Calculated properties

RuO₄* → RuO₃* + O* on Ru(101̄5) precovered with 8.9 CO/nm², periodic surface cell of 1.35 square nanometres by harmonic transition-state theory on r2SCAN+rVV10//rev-vdW-DF2 (remark: the same calculation in rev-vdW-DF2 missed its lab check on clean surfaces' barriers; the barrier may be too high, as the path starts above the reactants' lowest state; the layer rearranges into a higher form than its reference, and a lower one may exist; the search may have missed a lower arrangement of the layer; the saddle is mainly another motion than the bond's breaking; may be too fast, as any rise to the separated fragments isn't counted) -> log10 of the reaction probability per collision from the gas (300 °C, if the layer doesn't block it) 0.0
loss of a (CH₃)₃CN ligand from adsorbed Mo((CH₃)₃CN)2Cl₂ to give adsorbed Mo((CH₃)₃CN)Cl₂ and adsorbed (CH₃)₃CN on Mo(110) carrying 24.0 B per nm², periodic surface cell of 1.75 square nanometres by harmonic transition-state theory on optB88-vdW//rev-vdW-DF2 (remark: the same calculation in rev-vdW-DF2 missed its lab check on clean surfaces' barriers; the barrier may be far too high, as the path may not begin at the reactant's lowest pose; the search may have missed a lower arrangement of the layer; may be too fast, as any rise to the separated fragments isn't counted) -> log10 of the reaction probability per collision from the gas (300 °C) 0.0
formation of RhCl(PF₃)* and PF₃* from RhCl(PF₃)₂* on rhodium (111) precovered with CH₃ at an areal density of 6.4 × 10¹⁴ cm⁻², periodic surface cell of 1.57 square nanometres by harmonic transition-state theory on rev-vdW-DF2 (remark: this method missed its lab check on clean surfaces' barriers; the barrier may be too high, as the path starts above the reactants' lowest state; any barrier to entering the layer is left out; may be too fast, as any rise to the separated fragments isn't counted) -> log10 of the reaction probability per collision from the gas (300 °C, if the layer doesn't block it) 0.0
the reaction H2O* → OH* + H* on Ir(111) precovered with 2.9 PF3 per nm², 1.03 nm² cell by harmonic transition-state theory on optB88-vdW//rev-vdW-DF2 (remark: the same calculation in rev-vdW-DF2 missed its lab check on clean surfaces' barriers; any barrier to entering the layer is left out) -> log10 of the reaction probability per collision from the gas (300 °C, if the layer doesn't block it) -4.7